Calculations on the band of the Si-O stretch of OH bonded to In and Si (mixed with the motion of the slab's own bonds; one mode per cell) at the reacting site after the step O-H* + InMe3 → O-InMe2* + CH4 on SiO₂(101) (α-cristobalite, 4.9 single silanols/nm²) (cell area 1.6 nm²) with PBEsol (remark: not checked against measurements; the product may have lower forms) yield an absolute IR intensity A per cell (E-field perpendicular to the surface) of 55 km/mol.